Calculated properties

r²SCAN gives Ag<sub>2</sub>Ge<sub>4</sub>HfNb (Imma) a formation energy from the elements of -0.22 eV/atom. SOGGA gives Ca<sub>2</sub>Cu<sub>4</sub>Ga<sub>3</sub>Si (P-4m2) (remark: doubtful: it includes the strain energy of another functional's geometry) a formation energy from the elements of -0.31 eV/atom. r²SCAN gives PdPtSi<sub>4</sub> (Fdd2) a formation energy from the elements of -0.30 eV/atom. r²SCAN gives Ta<sub>2</sub>TiW<sub>4</sub> (C2/m) a formation energy from the elements of -0.04 eV/atom. GGA-PBEsol gives BaInO<sub>5</sub>Ta (C2/c) a formation energy from the elements of -2.56 eV/atom. PET-OMat-S (machine-learned potential) predicts that Cl<sub>4</sub>Na<sub>2</sub>Sn (Cmmm) has a formation energy from the elements of -1.62 eV/atom. r²SCAN predicts that Ag<sub>3</sub>As<sub>2</sub>K<sub>3</sub> (R-3m) has a formation energy from the elements of -0.45 eV/atom. PET-OMat-S (machine-learned potential) predicts that YIr2GaSi (P4/nmm) has a formation energy from the elements of -0.95 eV/atom. PET-OMat-S (machine-learned potential) gives Ba<sub>2</sub>Bi (I4/mmm) a formation energy from the elements of -0.76 eV/atom. MACE-MPA-0 (machine-learned potential) gives Nb<sub>3</sub>Ti<sub>4</sub> (I4/mmm) (remark: doubtful: it relaxed to a cell whose proportions differ from the given one's by over 8%) a formation energy from the elements of 0.04 eV/atom. r²SCAN predicts that VIrCoAl (F-43m) (remark: doubtful: it includes the strain energy of another functional's geometry) has a formation energy from the elements of -0.66 eV/atom. GGA-PBEsol predicts that ClFO<sub>9</sub>Pb<sub>2</sub>Ti<sub>4</sub> (Cm) has a formation energy from the elements of -2.61 eV/atom. r²SCAN gives chalcopyrite silver aluminium sulfide a formation energy from the elements of -0.92 eV/atom. r²SCAN+rVV10 gives InMnTi<sub>2</sub> (P4/mmm) a formation energy from the elements of -0.23 eV/atom. PET-OMat-S+D3(BJ) (machine-learned potential) predicts that ordered Rb<sub>2</sub>S<sub>0.5</sub>Se<sub>0.5</sub> (P4/mmm) has a formation energy from the elements of -1.10 eV/atom. PET-OMat-S (machine-learned potential) predicts that SrCuCl4 (I4/mcm) has a formation energy from the elements of -1.64 eV/atom.